Simulation summary

gas-phase dipolar dissociation e⁻ + GeH<sub>2</sub>(CO) → GeH<sub>2</sub>⁻ + CO⁺ + e⁻ / PBE0-D3(BJ)//ωB97X-D3(BJ) (remark: not checked against measurements) / thermochemical onset at 0 K: 13.73 eV